Fe₄Rh₄Ni₅ in P-1, No. 2, neutral nickel monovacancy (V(Ni)) (next to 5 Fe, 4 Ni and 3 Rh), 26-atom cell by GGA-PBEsol => average outward displacement of the defect's nearest neighbors -0.020 Å, maximum host-atom displacement 0.061 Å
Ca₂RhPd₃Ge₄ in P-4m2, No. 115, neutral palladium monovacancy (V(Pd)) (4-fold site), 40-atom cell by r²SCAN => average outward displacement of the defect's nearest neighbors -0.222 Å, maximum host-atom displacement 0.235 Å
ordered YSc₁.₅In₀.₅N₃ in Pm, No. 6, neutral antisite indium on the scandium sublattice (In(Sc)) (site 2 of 3), 24-atom cell by r²SCAN => average outward displacement of the defect's nearest neighbors 0.059 Å, maximum host-atom displacement 0.081 Å
Co9B2Si4 in I-42m, neutral Si vacancy, 30-atom cell by r²SCAN => average outward displacement of the defect's nearest neighbors -0.056 Å, maximum host-atom displacement 0.398 Å
SrAg₂Al₃ in P6/mmm, No. 191, neutral aluminum monovacancy (V(Al)), 36-atom cell by r²SCAN => average outward displacement of the defect's nearest neighbors 0.006 Å, maximum host-atom displacement 0.060 Å
Nb₂Mn₃Ir in P6₃/mmc, No. 194, neutral antisite manganese on the niobium sublattice (Mn(Nb)), 36-atom cell by r²SCAN => average outward displacement of the defect's nearest neighbors -0.023 Å, maximum host-atom displacement 0.093 Å
Ba₂Au₄Zn₃Ga in P-4m2, No. 115, neutral antisite gold on the zinc sublattice (Au(Zn)) (5-fold site), 30-atom cell by r²SCAN => average outward displacement of the defect's nearest neighbors 0.200 Å, maximum host-atom displacement 0.212 Å
ordered In₀.₇₅Ga₀.₂₅Te₀.₅Se₀.₅ in R3m, No. 160, neutral tellurium monovacancy (V(Te)) (site 1 of 2), 32-atom cell by r²SCAN+D3(BJ) => average outward displacement of the defect's nearest neighbors -0.339 Å, maximum host-atom displacement 0.355 Å